Computed values

| Compound | Symmetry | System | Method | Result |
|---|---|---|---|---|
| Bi6Ti3TeO18 | P1, no. 1 | Ti vacancy, site at 0.36 0.04 0.78, multiplicity 1, Wyckoff letter a | r²SCAN with HSE06 band edges | E(2-/4-) - E_VBM 1.49 eV; E_CBM - E(2-/4-) 2.25 eV |
| barium zirconium titanium oxide (Ba2ZrTiO6) | Fm-3m, no. 225 | N incorporated on the O sublattice, defect formation energy minimized over growth conditions | r²SCAN with HSE06 band edges | defect formation energy of the +3 charge state for E_F at the valence band edge -1.75 eV; defect formation energy of the +2 charge state for E_F at the valence band edge -0.61 eV; defect formation energy of the 0 charge state for E_F at the valence band edge 2.25 eV; defect formation energy of the -1 charge state for E_F at the valence band edge 3.93 eV |